Calculated properties

PBE gives the (11$\bar{2}$0) ordered Ta$_{0.5}$Nb$_{0.5}$P surface (P$\bar{6}$m2, No. 187) (thickness t = 8.2 Å) (remark: doubtful: it includes the strain energy of another functional's geometry) a surface energy of 2.54 J/m2. PBEsol gives the (001) surface plane of cassiterite (SnO$_2$) (thickness t = 8.0 Å) a surface energy of 2.07 J/m2. PW91 gives the (110) surface of B20 PtAl (P213) (10.4 Å film) (remark: doubtful: it includes the strain energy of another functional's geometry) a surface energy of 1.81 J/m2. r²SCAN predicts that the (100) ferroelectric orthorhombic HfO$_2$ surface (thickness t = 10.4 Å) (remark: doubtful: it includes the strain energy of another functional's geometry) has a surface energy of 1.58 J/m2. LDA predicts that the (110) CsCl-type TlI surface (Pm$\bar{3}$m, No. 221) (thickness t = 11.9 Å) (remark: doubtful: it includes the strain energy of another functional's geometry) has a surface energy of 0.19 J/m2. PBE+D3(BJ) gives the (11$\bar{2}$0) ordered GaP$_{0.5}$As$_{0.5}$ surface (P3m1, No. 156) (thickness t = 7.8 Å) a surface energy of 0.79 J/m2. MACE-MPA-0 (machine-learned potential) gives the (11$\bar{2}$0) RbYS$_2$ surface (R$\bar{3}$m, No. 166) (thickness t = 6.1 Å) a surface energy of 0.67 J/m2. BLYP+D3(BJ) predicts that the (110) LaSO surface (Cmce, No. 64) (thickness t = 8.0 Å) (remark: doubtful: it includes the strain energy of another functional's geometry) has a surface energy of 1.50 J/m2. PBEsol gives the (001) ordered Hf$_{0.5}$Ti$_{0.5}$O$_2$ surface (C2/m, No. 12) (thickness t = 14.4 Å) a surface energy of 1.47 J/m2. r²SCAN predicts that the (100) surface of K5Cl3Br2 (C2/m) (13.3 Å film) has a surface energy of 0.36 J/m2. PET-OMat-S (machine-learned potential) predicts that the (101) ZnIn$_2$ surface (I4/mcm, No. 140) (thickness t = 10.9 Å) has a surface energy of 0.39 J/m2. rev-vdW-DF2 gives the (11$\bar{2}$0) WSiC$_2$ surface (R3m, No. 160) (thickness t = 9.3 Å) (remark: doubtful: it includes the strain energy of another functional's geometry) a surface energy of 2.32 J/m2. PBEsol predicts that the (100) MnP-type NiSi surface (thickness t = 10.2 Å) has a surface energy of 2.43 J/m2. PBEsol predicts that the (10$\bar{1}$0) anti-NiAs-type NbN surface (thickness t = 5.1 Å) has a surface energy of 2.49 J/m2. PBEsol gives the (0001) surface of alpha-quartz SiO2 (P3221) (12.7 Å film) a surface energy of 2.38 J/m2. As measured, SiO2 (quartz, P3121) has a mean surface energy of 0.78 J/m² (powder). vdW-DF-C09 predicts that the (11$\bar{2}$0) ordered In$_{0.5}$Al$_{0.5}$Sb$_{0.5}$As$_{0.5}$ surface (P3m1, No. 156) (thickness t = 10.9 Å) (remark: doubtful: it includes the strain energy of another functional's geometry) has a surface energy of 0.63 J/m2.